Simulation summary

We ran r2SCAN+rVV10 on LaAcTh2Sb4 [P2/m] and found that its unscreened free-electron (Drude) plasma energy is 3.84 eV, its smallest eigenvalue of the unscreened plasma frequency tensor is 3.78 eV, its lowest plasmon energy is 1.09 eV, its optical transparency window width ΔE above the plasmon is 0.16 eV, its solar absorptance at zero transmittance is 61 % and its visible light transmittance of a 10 nm film is 40 %. When NiGa [P6/mmm] is calculated with r2SCAN meta-GGA, the unscreened free-electron (Drude) plasma energy is 5.60 eV, the smallest eigenvalue of the unscreened plasma frequency tensor is 3.08 eV, the lowest plasmon energy is 14.75 eV, the −Re(ε)/Im(ε) at a wavelength of 633 nm is 0.42, the solar absorptance at zero transmittance is 36 % and the visible light transmittance of a 10 nm film is 29 %. When NaAg2Br4 [Imma] is calculated with r2SCAN+rVV10, the unscreened free-electron (Drude) plasma energy is 2.01 eV, the smallest eigenvalue of the unscreened plasma frequency tensor is 1.48 eV, the lowest plasmon energy is 1.80 eV, the optical transparency window width ΔE above the plasmon is 0.89 eV, the solar absorptance at zero transmittance is 76 % and the visible light transmittance of a 10 nm film is 92 %. When Sr2MgPt4Al3 [P-4m2] is calculated with r2SCAN meta-GGA, the unscreened free-electron (Drude) plasma energy is 4.84 eV, the smallest eigenvalue of the unscreened plasma frequency tensor is 3.99 eV, the lowest plasmon energy is 11.55 eV, the −Re(ε)/Im(ε) at a wavelength of 633 nm is 0.69, the solar absorptance at zero transmittance is 32 % and the visible light transmittance of a 10 nm film is 34 %. When BaAuIn [P-6m2] is calculated with r2SCAN meta-GGA, the unscreened free-electron (Drude) plasma energy is 4.59 eV, the smallest eigenvalue of the unscreened plasma frequency tensor is 4.31 eV, the lowest plasmon energy is 2.94 eV, the optical transparency window width ΔE above the plasmon is 0.00 eV, the −Re(ε)/Im(ε) at a wavelength of 633 nm is 0.74 and the solar absorptance at zero transmittance is 38 %. We ran r2SCAN meta-GGA on Nb4GeB2As [P-6m2] and found that its unscreened free-electron (Drude) plasma energy is 3.63 eV, its smallest eigenvalue of the unscreened plasma frequency tensor is 2.75 eV, its lowest plasmon energy is 20.49 eV, its solar absorptance at zero transmittance is 48 %, its visible light transmittance of a 10 nm film is 26 % and its spectral width of the indefinite-permittivity range is 0.00 eV. When Y3Cu2Si4 [C2/m] is calculated with r2SCAN meta-GGA, the unscreened free-electron (Drude) plasma energy is 3.42 eV, the smallest eigenvalue of the unscreened plasma frequency tensor is 2.63 eV, the lowest plasmon energy is 15.39 eV, the solar absorptance at zero transmittance is 50 %, the visible light transmittance of a 10 nm film is 29 % and the spectral width of the indefinite-permittivity range is 0.00 eV. We ran r2SCAN meta-GGA on SrRhSn5 [P4/mmm] and found that its unscreened free-electron (Drude) plasma energy is 4.00 eV, its smallest eigenvalue of the unscreened plasma frequency tensor is 3.74 eV, its lowest plasmon energy is 13.40 eV, its −Re(ε)/Im(ε) at a wavelength of 633 nm is 0.28, its solar absorptance at zero transmittance is 34 % and its visible light transmittance of a 10 nm film is 17 %. When SrPdAgSi2 [I-4m2] is calculated with r2SCAN meta-GGA, the unscreened free-electron (Drude) plasma energy is 5.36 eV, the smallest eigenvalue of the unscreened plasma frequency tensor is 4.87 eV, the lowest plasmon energy is 13.80 eV, the −Re(ε)/Im(ε) at a wavelength of 633 nm is 0.60, the solar absorptance at zero transmittance is 41 % and the visible light transmittance of a 10 nm film is 49 %. When LiPt2Al [I4/mmm] is calculated with r2SCAN meta-GGA, the unscreened free-electron (Drude) plasma energy is 7.31 eV, the smallest eigenvalue of the unscreened plasma frequency tensor is 6.41 eV, the lowest plasmon energy is 21.00 eV, the −Re(ε)/Im(ε) at a wavelength of 633 nm is 0.57, the solar absorptance at zero transmittance is 32 % and the visible light transmittance of a 10 nm film is 27 %. When Ba5MgAg4 [P4/mmm] is calculated with r2SCAN meta-GGA, the unscreened free-electron (Drude) plasma energy is 3.84 eV, the lowest plasmon energy is 6.68 eV, the solar absorptance at zero transmittance is 48 %, the visible light transmittance of a 10 nm film is 40 %, the spectral width of the indefinite-permittivity range is 0.00 eV and the mean interband ε″ (800–2500 nm) is 8.5. We ran r2SCAN meta-GGA on Mn2CuAl3 [P4/mmm] and found that its unscreened free-electron (Drude) plasma energy is 4.20 eV, its smallest eigenvalue of the unscreened plasma frequency tensor is 3.75 eV, its lowest plasmon energy is 17.40 eV, its −Re(ε)/Im(ε) at a wavelength of 633 nm is 0.09, its solar absorptance at zero transmittance is 40 % and its visible light transmittance of a 10 nm film is 23 %. We ran r2SCAN meta-GGA on Ag3Ga3Al2 [C2/m] and found that its unscreened free-electron (Drude) plasma energy is 6.52 eV, its smallest eigenvalue of the unscreened plasma frequency tensor is 5.50 eV, its lowest plasmon energy is 11.15 eV, its −Re(ε)/Im(ε) at a wavelength of 633 nm is 0.53, its solar absorptance at zero transmittance is 26 % and its visible light transmittance of a 10 nm film is 14 %. When Ti2MnFeIr2Al2 [P-4m2] is calculated with r2SCAN meta-GGA, the unscreened free-electron (Drude) plasma energy is 3.01 eV, the smallest eigenvalue of the unscreened plasma frequency tensor is 2.84 eV, the lowest plasmon energy is 19.10 eV, the solar absorptance at zero transmittance is 50 %, the visible light transmittance of a 10 nm film is 25 % and the spectral width of the indefinite-permittivity range is 0.00 eV. We ran r2SCAN meta-GGA on Ta6W5Mo [Immm] and found that its unscreened free-electron (Drude) plasma energy is 7.54 eV, its smallest eigenvalue of the unscreened plasma frequency tensor is 7.36 eV, its −Re(ε)/Im(ε) at a wavelength of 633 nm is 0.21, its solar absorptance at zero transmittance is 35 %, its visible light transmittance of a 10 nm film is 28 % and its spectral width of the indefinite-permittivity range is 0.00 eV. When YRuIrGe2 [I-4m2] is calculated with r2SCAN meta-GGA, the unscreened free-electron (Drude) plasma energy is 4.77 eV, the smallest eigenvalue of the unscreened plasma frequency tensor is 3.95 eV, the lowest plasmon energy is 18.15 eV, the solar absorptance at zero transmittance is 49 %, the visible light transmittance of a 10 nm film is 30 % and the spectral width of the indefinite-permittivity range is 0.00 eV.